| Formula | Space group | System | Functional | Work function φ [eV] |
|---|---|---|---|---|
| Mg-Rh-Sn compound Mg₃RhSn | Cmcm | (010) face | PBEsol | 3.48 |